{"compound": "willemite-II Si3N4", "space_group": "I-43d", "method": "PBE+D4", "remark": "doubtful: it includes the strain energy of another functional's geometry", "E_f [eV per atom]": -1.1, "experimental value": "Si3N4 (β, P63): formation enthalpy = -1.226 eV/atom"}